1. Pt-Cu compound PtCu2 [I4_1/amd]: HSE calculated energy gap 0.00 eV